DFT results

## bilayer of WSSe (Se-W-S from the bottom) on MoSSe (Se-Mo-S from the bottom) in AbA BcB stacking, anion positions in capital letters, lowest plane first, strained to remove the lattice mismatch
r²SCAN+rVV10 results
remark: not checked against measurements
distance from the top atomic plane of the lower layer to the bottom atomic plane of the upper layer: 3.213 Å
potential step ΔV (upper minus lower vacuum): -1393.7 mV
interlayer shear mode of rigid layers: 15.7 cm^-1
LB mode frequency (rigid-layer approximation): 29.3 cm^-1
electron transfer between the layers (positive when the upper layer gains electrons): -1.98 ×10¹² cm⁻²

## a parallel bilayer of WSe2 in AbA BcB stacking, at -1% biaxial strain, sites lettered from the bottom, anions in capitals
DFT-LDA results
remark: not checked against measurements
distance from the top atomic plane of the lower layer to the bottom atomic plane of the upper layer: 3.098 Å
potential step ΔV (upper minus lower vacuum): -61.5 mV
interlayer shear mode of rigid layers: 16.2 cm^-1
LB mode frequency (rigid-layer approximation): 25.2 cm^-1
valence band splitting at the K point (top two bands): 72 meV
change in average atomic-site electrostatic potential from the bottom layer to the top layer: -58.2 mV

## parallel bilayer of MgCl2 on H-MoTe2 in AbA BcA stacking, anion positions in capital letters, lowest plane first, strained to remove the lattice mismatch
rev-vdW-DF2 results
remark: not checked against measurements; sensitive to the choice of valence shells
distance from the top atomic plane of the lower layer to the bottom atomic plane of the upper layer: 3.404 Å

## rhombohedral-stacked MoSe<sub>2</sub> bilayer in the AbA BcB configuration, under 0.5 GPa of vertical compressive stress, atomic planes lettered upward, capitals mark anions
r²SCAN+rVV10 results
remark: not checked against measurements
distance from the top atomic plane of the lower layer to the bottom atomic plane of the upper layer: 3.191 Å
potential step ΔV (upper minus lower vacuum): -55.2 mV
interlayer shear mode of rigid layers: 17.9 cm^-1
LB mode frequency (rigid-layer approximation): 31.3 cm^-1
valence band splitting at the K point (top two bands): 60 meV
change in average atomic-site electrostatic potential from the bottom layer to the top layer: -52.8 mV

## parallel-stacked bilayer H-MoTe<sub>2</sub> (AbA BcB), under 4 GPa of vertical compressive stress, atomic planes lettered upward, capitals mark anions
DFT-LDA results
remark: not checked against measurements
distance from the top atomic plane of the lower layer to the bottom atomic plane of the upper layer: 2.975 Å
potential step ΔV (upper minus lower vacuum): -114.4 mV
interlayer shear mode of rigid layers: 27.9 cm^-1
LB mode frequency (rigid-layer approximation): 42.4 cm^-1
valence band splitting at the K point (top two bands): 151 meV
change in average atomic-site electrostatic potential from the bottom layer to the top layer: -106.1 mV

## H-MoSTe/WSe<sub>2</sub> heterobilayer with AbA BaB stacking (top layer Te-Mo-S from the bottom up), anion positions in capital letters, lowest plane first, strained to remove the lattice mismatch
rev-vdW-DF2 results
remark: not checked against measurements; sensitive to the choice of valence shells
distance from the top atomic plane of the lower layer to the bottom atomic plane of the upper layer: 3.327 Å

## a bilayer of GaSe-type Ga2SSe (Se-Ga-Ga-S from the bottom) on H-MoTe2 in AbA BccB stacking, sites lettered from the bottom, anions in capitals, strained to a common lattice
rev-vdW-DF2 results
remark: not checked against measurements; sensitive to the choice of valence shells
distance from the top atomic plane of the lower layer to the bottom atomic plane of the upper layer: 3.323 Å

## parallel heterobilayer of HfS<sub>2</sub> on ZrS<sub>2</sub> with AbC AbC stacking, anion positions in capital letters, lowest plane first, strained to remove the lattice mismatch
rev-vdW-DF2 results
remark: not checked against measurements; sensitive to the choice of valence shells
distance from the top atomic plane of the lower layer to the bottom atomic plane of the upper layer: 2.926 Å

## parallel bilayer of SnS2 on H-MoTe2 in AbA BcA stacking, anion positions in capital letters, lowest plane first, strained to remove the lattice mismatch
optB86b-vdW results
remark: not checked against measurements; sensitive to the choice of valence shells
distance from the top atomic plane of the lower layer to the bottom atomic plane of the upper layer: 3.119 Å

## a parallel bilayer of CdI2-type ZnCl2 on H-MoTe2 in AbA BcA stacking, sites lettered from the bottom, anions in capitals, strained to a common lattice
DFT-LDA results
remark: not checked against measurements
distance from the top atomic plane of the lower layer to the bottom atomic plane of the upper layer: 3.258 Å
potential step ΔV (upper minus lower vacuum): 126.4 mV
interlayer shear mode of rigid layers: 16.9 cm^-1
LB mode frequency (rigid-layer approximation): 30.3 cm^-1

## antiparallel-stacked heterobilayer of SnS<sub>2</sub> atop GaS with the stacking sequence AbbA BaC, anion positions in capital letters, lowest plane first, strained to remove the lattice mismatch
optB86b-vdW results
remark: not checked against measurements; sensitive to the choice of valence shells
distance from the top atomic plane of the lower layer to the bottom atomic plane of the upper layer: 3.078 Å

## bilayer of α-In2Se3-type In2S3 (fourfold side down) in AbBcA BcCaB stacking, stacking sequence read from the bottom up, capital letters denote anions
optB86b-vdW results
remark: not checked against measurements; rough, as the gap is nearly or fully closed; a layer's own planes slip at some shifts, so it may keep its form only by symmetry; sensitive to the choice of valence shells
distance from the top atomic plane of the lower layer to the bottom atomic plane of the upper layer: 2.878 Å